First-principles data

TlBrF2 [C2/m]
functional: optB86b-vdW
magnetic moment: 0.00 Bohr magnetons per atom

Li2InAlS4 [Pc]
functional: r²SCAN
magnetic moment: 0.00 Bohr magnetons per atom

potassium thallium lead sulfide (KTlPb2S3) [C2/m]
functional: r2SCAN+rVV10
magnetic moment: 0.00 Bohr magnetons per atom

Cs3TlTeS [Pmn2_1]
functional: GGA-PBE
magnetic moment: 0.00 Bohr magnetons per atom

Au4In intermetallic [I4/m]
functional: GGA-PBE
magnetic moment: 0.00 Bohr magnetons per atom

AgBiTe2 [P4/mmm]
functional: r2SCAN+rVV10
magnetic moment: 0.00 Bohr magnetons per atom

GdCu5 intermetallic [P6/mmm]
functional: GGA-PBE
magnetic moment: 0.00 Bohr magnetons per atom

WMoI2Br4 [C2/m]
functional: r2SCAN+U
magnetic moment: 0.00 Bohr magnetons per atom